Formula	Theory	Total magnetic moment per atom [Bohr magnetons per atom]	experimental value
B2 CoFe	LDA	2.20	saturation moment per atom = 2.35 μB (CuZn type, 0 K, ordered state)